r2SCAN meta-GGA run on NiAgCu2 in P4/mmm finished: lattice constant a = 2.730 Å, lattice constant c = 6.774 Å